Relaxed structures from a DFT study of the reaction MoH2(EtCp)2* → MoH2(cyclo[C(CH2CH2)CHCHCHCH])(EtCp)* + H* on Mo(110) precovered with 9.1 NH per nm²

They can include metastable forms and reference structures, such as a clean host or a free molecule. Learned potentials proposed many of the starting structures, and made any amorphous part.

A slab (H16Mo100N16), relaxed in rev-vdW-DF2 with the first 50 atoms held:
132
Lattice="13.6343 0 0 -4.5448 12.8545 0 0 0 25" pbc="T T F"
Mo 0 0 6
Mo 2.727 0 6
Mo 5.454 0 6
Mo 8.181 0 6
Mo 10.907 0 6
Mo -0.909 2.571 6
Mo 1.818 2.571 6
Mo 4.545 2.571 6
Mo 7.272 2.571 6
Mo 9.998 2.571 6
Mo -1.818 5.142 6
Mo 0.909 5.142 6
Mo 3.636 5.142 6
Mo 6.363 5.142 6
Mo 9.089 5.142 6
Mo -2.727 7.713 6
Mo 0 7.713 6
Mo 2.727 7.713 6
Mo 5.454 7.713 6
Mo 8.181 7.713 6
Mo -3.636 10.284 6
Mo -0.909 10.284 6
Mo 1.818 10.284 6
Mo 4.545 10.284 6
Mo 7.272 10.284 6
Mo 0.909 1.286 8.226
Mo 3.636 1.286 8.226
Mo 6.363 1.286 8.226
Mo 9.089 1.286 8.226
Mo 11.816 1.286 8.226
Mo 0 3.856 8.226
Mo 2.727 3.856 8.226
Mo 5.454 3.856 8.226
Mo 8.181 3.856 8.226
Mo 10.907 3.856 8.226
Mo -0.909 6.427 8.226
Mo 1.818 6.427 8.226
Mo 4.545 6.427 8.226
Mo 7.272 6.427 8.226
Mo 9.999 6.427 8.226
Mo -1.818 8.998 8.226
Mo 0.909 8.998 8.226
Mo 3.636 8.998 8.226
Mo 6.363 8.998 8.226
Mo 9.089 8.998 8.226
Mo -2.727 11.569 8.226
Mo 0 11.569 8.226
Mo 2.727 11.569 8.226
Mo 5.454 11.569 8.226
Mo 8.181 11.569 8.226
Mo 4.552 2.575 10.447
Mo 1.8 2.659 10.433
Mo 3.635 5.144 10.428
Mo 0.901 5.225 10.444
Mo 2.726 7.717 10.431
Mo -0.008 7.791 10.448
Mo -0.917 10.345 10.429
Mo 1.806 10.291 10.441
Mo 6.391 12.764 10.45
Mo 5.447 0.003 10.452
Mo 2.731 0.078 10.46
Mo 7.274 2.53 10.466
Mo 10.026 2.483 10.451
Mo -0.868 2.566 10.464
Mo -1.776 5.133 10.468
Mo 6.359 5.097 10.475
Mo 9.119 5.053 10.457
Mo 8.211 7.622 10.45
Mo -2.687 7.697 10.467
Mo 5.45 7.669 10.476
Mo 4.543 10.241 10.476
Mo 7.301 10.193 10.451
Mo -3.589 10.272 10.469
Mo 3.633 12.819 10.47
Mo -4.503 12.851 10.461
Mo 3.561 1.47 12.594
Mo 2.724 3.994 12.556
Mo 1.825 6.547 12.554
Mo 0.915 9.131 12.564
Mo 11.968 0.824 12.692
Mo 0.874 1.594 12.698
Mo 11.061 3.396 12.699
Mo 5.451 3.984 12.711
Mo -0.035 4.16 12.697
Mo 10.157 5.966 12.701
Mo 4.542 6.548 12.715
Mo -0.935 6.729 12.694
Mo 9.257 8.537 12.694
Mo 3.642 9.11 12.714
Mo -1.82 9.318 12.7
Mo 8.35 11.105 12.699
Mo 0.055 11.694 12.653
Mo 2.777 11.661 12.7
Mo -2.767 11.876 12.681
Mo 9.191 1.135 12.764
Mo 6.361 1.389 12.754
Mo 8.267 3.697 12.765
Mo 7.379 6.285 12.757
Mo 6.476 8.854 12.758
Mo 5.571 11.422 12.762
N -2.64 7.654 13.736
N -3.553 10.213 13.745
N -4.481 12.787 13.742
N -0.847 2.502 13.752
N -1.743 5.074 13.752
N 4.78 0.467 13.906
N 10.521 0.183 14.014
N 7.652 0.396 13.982
N 9.599 2.755 14.009
N 6.703 3.007 13.997
N 8.693 5.325 14.005
N 5.812 5.573 13.972
N 7.796 7.9 14.008
N 4.912 8.134 13.974
N 6.893 10.469 14.01
N 4.018 10.696 13.98
H -0.872 2.517 14.782
H -1.761 5.088 14.783
H -2.661 7.674 14.767
H -3.572 10.227 14.775
H -4.5 12.802 14.772
H 4.846 0.456 14.93
H 10.536 0.144 15.041
H 7.725 0.321 15.003
H 9.608 2.721 15.036
H 6.762 3.012 15.021
H 8.7 5.294 15.032
H 5.889 5.541 14.994
H 7.807 7.866 15.035
H 4.99 8.108 14.997
H 6.906 10.439 15.037
H 4.08 10.674 15.003
